Simulation summary

Within ωB97X-D3(BJ), the reactant complex of the gas-phase abstraction Al(CH3CH(CH3)O)(CH3)2 + O → Al(CH3CH(CH2)O)(CH3)2 + OH (triplet state) is found to have an entropy difference ΔS vs. free reactants (298 K, 1 bar) of -120.7 J/(mol K), a length of the additional Al-O bond between the two reactants of 1.76 Å, a MBO of the extra Al–O bond between the two reactants of 1.06, a sum of Hirshfeld charges on the atoms of the first reactant of 0.30 e and a sum of atomic spin populations over the first reactant of 1.04.

Within ωB97X-D3(BJ), an intermediate of the gas-phase oxidative addition Ru(acac)2(CO) + N2H4 → Ru(acac)2(NH2)2(CO) (singlet, with both the old and the new bonds; acac: acetylacetonate) is found to have an entropy difference ΔS vs. free reactants (298 K, 1 bar) of -164.6 J/(mol K) and a sum of Hirshfeld charges on the atoms of the first reactant of -0.37 e.

Within ωB97X-D3(BJ), the product complex of the gas-phase abstraction Ru(C6H6)(chd) + O → Ru(cyclo[CH2CHCHCHCHCH])(C6H6) + OH (triplet; chd: 1,3-cyclohexadiene) is found to have an entropy difference ΔS vs. free reactants (298 K, 1 bar) of -94.4 J/(mol K), a length of the additional Ru-O bond between the two reactants of 1.97 Å, a MBO of the extra Ru–O bond between the two reactants of 0.81, a sum of Hirshfeld charges on the atoms of the first reactant of 0.45 e and a sum of atomic spin populations over the first reactant of 1.88.

Within ωB97X-D3(BJ), the reactant complex of the gas-phase ligand exchange Cu(P(CH3)3)(acac) + SiH2Cl2 → Cu(P(CH3)3)Cl + SiH2ClOC(CH3)(CHC(CH3)(O)) (singlet; acac: acetylacetonate) is found to have an entropy difference ΔS vs. free reactants (298 K, 1 bar) of -191.2 J/(mol K) and a sum of Hirshfeld charges on the atoms of the first reactant of 0.29 e.

Within ωB97X-D3(BJ), the post-reaction complex for the gas-phase ligand metathesis ReF6 + Al(CH3)2Cl → ReClF5 + Al(CH3)2F (spin multiplicity 2) is found to have an entropy difference ΔS vs. free reactants (298 K, 1 bar) of -186.4 J/(mol K), a length of the additional F-Al bond between the two reactants of 1.83 Å, a MBO of the extra F–Al bond between the two reactants of 0.54, a sum of Hirshfeld charges on the atoms of the first reactant of -0.11 e and a sum of atomic spin populations over the first reactant of 0.90.

Within ωB97X-D3(BJ), an intermediate of the gas-phase reaction Ru(EtCp)(dmpd) + Si(NH2)4 → Ru(dmpd)(NH2) + Si(NH2)3(cyclo[C(CH2CH3)CHCHCHCH]) (singlet, with both the old and the new bonds; second reactant: a molecular model of an amino group; surface modeled: silicon nitride; dmpd: 2,4-dimethylpentadienyl) is found to have an entropy difference ΔS vs. free reactants (298 K, 1 bar) of -217.8 J/(mol K), a length of the additional Ru-N bond between the two reactants of 2.10 Å, a MBO of the extra Ru–N bond between the two reactants of 0.57 and a sum of Hirshfeld charges on the atoms of the first reactant of 0.02 e.

Within ωB97X-D3(BJ), the reactant complex of the gas-phase oxidative addition NbCp(CO)3 + SiH2Cl2 → Nb(SiH2Cl)CpCl(CO)3 (spin singlet) is found to have an entropy difference ΔS vs. free reactants (298 K, 1 bar) of -183.1 J/(mol K), a length of the additional Nb-H bond between the two reactants of 1.81 Å, a MBO of the extra Nb–H bond between the two reactants of 0.50, a length of the additional C-Si bond between the two reactants of 2.55 Å, a MBO of the extra C–Si bond between the two reactants of 0.17 and a length of the additional C-H bond between the two reactants of 1.93 Å.

an intermediate of the gas-phase ligand exchange MoOCl3 + Al(N(CH3)2)3 → MoO(N(CH3)2)Cl2 + Al(N(CH3)2)2Cl (doublet, both the original and the newly formed bonds present) was studied in ωB97X-D3(BJ), where its entropy difference ΔS vs. free reactants (298 K, 1 bar) equals -205.7 J/(mol K), its sum of Hirshfeld charges on the atoms of the first reactant equals -0.06 e and its sum of atomic spin populations over the first reactant equals 0.96.